First-principles data

r2SCAN+rVV10//rev-vdW-DF2 run on reaction MoO2I2(g) + 3 BH3(g) → Mo(s) + BHI2(g) + 2 BH2OH(g) + H2(g) (remark: this method missed its lab check, putting depositions too far uphill) finished: reaction energy without zero-point or thermal corrections = -3.68 eV, ΔG_rxn (200 °C, each gas at 1 bar) = -3.40 eV, ΔG_rxn (300 °C, each gas at 1 bar) = -3.39 eV, ΔG_rxn (400 °C, each gas at 1 bar) = -3.37 eV
r2SCAN+rVV10//rev-vdW-DF2 run on balanced reaction Ru(CH₂CHCHCH₂)(CO)₃(g) + 4 NH₃(g) ⟶ Ru(s) + 7 H₂(g) + 3 CO(g) + 4 HCN(g) (remark: this method missed its lab check, putting depositions too far uphill) finished: reaction energy without zero-point or thermal corrections = 12.02 eV, ΔG_rxn (200 °C, each gas at 1 bar) = 4.48 eV, ΔG_rxn (300 °C, each gas at 1 bar) = 3.28 eV, ΔG_rxn (400 °C, each gas at 1 bar) = 2.06 eV
rev-vdW-DF2 run on the reaction Rh(C2H4)2(acac)(g) → Rh(s) + 17/4 C(s) + CO2(g) + 15/4 CH4(g), acac: acetylacetonate (remark: this method missed its lab check, putting depositions too far uphill) finished: reaction energy without zero-point or thermal corrections = -3.92 eV, ΔG_rxn (200 °C, each gas at 1 bar) = -6.36 eV, ΔG_rxn (300 °C, each gas at 1 bar) = -6.82 eV, ΔG_rxn (400 °C, each gas at 1 bar) = -7.26 eV
RPBE//rev-vdW-DF2 run on the reaction WBr5(g) + 13/4 SiH2Cl2(g) → WSi2(s) + 5/4 SiBr4(g) + 13/2 HCl(g) (remark: this method missed its lab check, putting depositions too far uphill) finished: reaction energy without zero-point or thermal corrections = 1.17 eV, ΔG_rxn (200 °C, each gas at 1 bar) = -0.75 eV, ΔG_rxn (300 °C, each gas at 1 bar) = -1.12 eV, ΔG_rxn (400 °C, each gas at 1 bar) = -1.49 eV
optB88-vdW//rev-vdW-DF2 run on reaction Ti(N(CH3)2)3Cp(g) + 1/2 [Al(N(CH3)2)3]2(g) + 15/2 H2(g) → TiAl(s) + 3 HN(CH3)2(g) + 3 CH3NCH2(g) + 5 CH4(g) (remark: this method missed its lab check, putting depositions too far uphill) finished: reaction energy without zero-point or thermal corrections = 1.29 eV, ΔG_rxn (200 °C, each gas at 1 bar) = -0.35 eV, ΔG_rxn (300 °C, each gas at 1 bar) = -0.86 eV, ΔG_rxn (400 °C, each gas at 1 bar) = -1.34 eV
rev-vdW-DF2 run on reaction TiBr4(g) + 2 SiHCl3(g) + 2 H2(g) → TiSi(s) + SiCl4(g) + 4 HBr(g) + 2 HCl(g) (remark: this method missed its lab check, putting depositions too far uphill) finished: reaction energy without zero-point or thermal corrections = 4.81 eV, ΔG_rxn (200 °C, each gas at 1 bar) = 3.54 eV, ΔG_rxn (300 °C, each gas at 1 bar) = 3.29 eV, ΔG_rxn (400 °C, each gas at 1 bar) = 3.05 eV
optB88-vdW//rev-vdW-DF2 run on reaction 4 RhSi(s) + Rh(CH2CHCH2)(CO)2(g) → Rh5Si3(s) + SiO2(s) + 15/4 C(s) + 5/4 CH4(g) (remark: this method missed its lab check, putting depositions too far uphill) finished: reaction energy without zero-point or thermal corrections = -7.48 eV, ΔG_rxn (200 °C, each gas at 1 bar) = -7.03 eV, ΔG_rxn (300 °C, each gas at 1 bar) = -6.95 eV, ΔG_rxn (400 °C, each gas at 1 bar) = -6.85 eV
rev-vdW-DF2 run on reaction MoCl5(g) + 9 SiH3Cl(g) → MoSi2(s) + 7 SiCl2(g) + 27/2 H2(g) (remark: this method missed its lab check, putting depositions too far uphill) finished: reaction energy without zero-point or thermal corrections = 4.27 eV, ΔG_rxn (200 °C, each gas at 1 bar) = -2.58 eV, ΔG_rxn (300 °C, each gas at 1 bar) = -3.84 eV, ΔG_rxn (400 °C, each gas at 1 bar) = -5.12 eV
RPBE//rev-vdW-DF2 run on the reaction NiCp(NO)(g) + 1/2 Si2Cl6(g) + 9/2 H2(g) → NiSi(s) + CpH(g) + 3 HCl(g) + NH3(g) + H2O(g) (remark: this method missed its lab check, putting depositions too far uphill) finished: reaction energy without zero-point or thermal corrections = -2.03 eV, ΔG_rxn (200 °C, each gas at 1 bar) = -1.87 eV, ΔG_rxn (300 °C, each gas at 1 bar) = -1.94 eV, ΔG_rxn (400 °C, each gas at 1 bar) = -2.00 eV
optB88-vdW//rev-vdW-DF2 run on the reaction Rh(C2H4)2(acac)(g) + 3 NH3(g) → Rh(s) + 2 C2H4(g) + 3 HCN(g) + 2 CO(g) + 13/2 H2(g), acac: acetylacetonate (remark: this method missed its lab check, putting depositions too far uphill) finished: reaction energy without zero-point or thermal corrections = 9.35 eV, ΔG_rxn (200 °C, each gas at 1 bar) = 1.29 eV, ΔG_rxn (300 °C, each gas at 1 bar) = -0.04 eV, ΔG_rxn (400 °C, each gas at 1 bar) = -1.37 eV
rev-vdW-DF2 run on the reaction IrH(PF3)4(g) + 1/2 Si2Cl6(g) + H2(g) → IrSi(s) + 4 PF3(g) + 3 HCl(g) (remark: this method missed its lab check, putting depositions too far uphill) finished: reaction energy without zero-point or thermal corrections = 2.85 eV, ΔG_rxn (200 °C, each gas at 1 bar) = -0.78 eV, ΔG_rxn (300 °C, each gas at 1 bar) = -1.47 eV, ΔG_rxn (400 °C, each gas at 1 bar) = -2.15 eV
optB88-vdW//rev-vdW-DF2 run on the reaction 1/2 Ru(s) + RuOF4(g) → 1/2 RuO2(s) + RuF4(g) (remark: this method missed its lab check, putting depositions too far uphill) finished: reaction energy without zero-point or thermal corrections = -0.16 eV, ΔG_rxn (200 °C, each gas at 1 bar) = -0.26 eV, ΔG_rxn (300 °C, each gas at 1 bar) = -0.28 eV, ΔG_rxn (400 °C, each gas at 1 bar) = -0.30 eV
optB88-vdW//rev-vdW-DF2 run on reaction Co(acac)2(g) + 2 SiH2I2(g) → CoSi2(s) + 3 C2H2(g) + 4 CO(g) + 6 H2(g) + 2 I2(g), acac: acetylacetonate (remark: this method missed its lab check, putting depositions too far uphill) finished: reaction energy without zero-point or thermal corrections = 14.03 eV, ΔG_rxn (200 °C, each gas at 1 bar) = 4.61 eV, ΔG_rxn (300 °C, each gas at 1 bar) = 2.95 eV, ΔG_rxn (400 °C, each gas at 1 bar) = 1.29 eV
RPBE//rev-vdW-DF2 run on the reaction Ir(EtCp)(chd)(g) + 13/2 N2H4(g) → Ir(s) + 13 HCN(g) + 15 H2(g), chd: 1,3-cyclohexadiene (remark: this method missed its lab check, putting depositions too far uphill) finished: reaction energy without zero-point or thermal corrections = 12.65 eV, ΔG_rxn (200 °C, each gas at 1 bar) = -5.37 eV, ΔG_rxn (300 °C, each gas at 1 bar) = -8.26 eV, ΔG_rxn (400 °C, each gas at 1 bar) = -11.20 eV
optB88-vdW//rev-vdW-DF2 run on reaction 3 Mo(C6H6)2(g) + 1/3 Si3H8(g) → Mo3Si(s) + 6 C6H6(g) + 4/3 H2(g) (remark: this method missed its lab check, putting depositions too far uphill) finished: reaction energy without zero-point or thermal corrections = -6.05 eV, ΔG_rxn (200 °C, each gas at 1 bar) = -8.83 eV, ΔG_rxn (300 °C, each gas at 1 bar) = -9.40 eV, ΔG_rxn (400 °C, each gas at 1 bar) = -9.97 eV
optB88-vdW//rev-vdW-DF2 run on reaction 2 Ni(dmap)2(g) + SiH3N(CH3)2(g) → Ni2Si(s) + 4 CH3N(CH3)CH2C(CH3)O(g) + CH3NCH2(g) + 4 H2(g), dmap: 1-dimethylamino-2-propoxide (remark: this method missed its lab check, putting depositions too far uphill) finished: reaction energy without zero-point or thermal corrections = 2.14 eV, ΔG_rxn (200 °C, each gas at 1 bar) = -3.72 eV, ΔG_rxn (300 °C, each gas at 1 bar) = -4.76 eV, ΔG_rxn (400 °C, each gas at 1 bar) = -5.80 eV